DFT results

We ran PBEsol+DMFT on MgLaCo2Sb2 in P-3m1 and found that its largest long-lived d-shell local moment in the paramagnetic state is 0.240 μ_B, its largest instantaneous d-shell magnetic moment is 1.357 μ_B and its quasiparticle mass enhancement is 1.377.
We ran DFT-PBEsol on Ag1 Au4 Sn1 in C2/m and found that its density of states N(E) averaged over approximately EF ± 0.2 eV is 0.242 states/eV per atom.
When Ba1 Pd4 Y1 in F-43m is calculated with DFT (LDA), the density of states N(E) averaged over approximately EF ± 0.2 eV is 0.648 states/eV per atom.
We ran DFT-HSE06 on Ge3 Pb1 S2 Te2 in R-3m and found that its calculated smallest valence-to-conduction band gap at the same k-point is 0.744 eV.